Calculations on Pb₃Sn₂Se₂Te₃ (010) [Imm2] (12.5 Å slab) with HSE06 yield an EA of 3.42 eV.
Calculations on ordered Mg₀.₅Zn₀.₅Te (112̄0) [P3m1] (8.8 Å slab) with r2SCAN yield a calculated minimum direct band gap of 2.764 eV.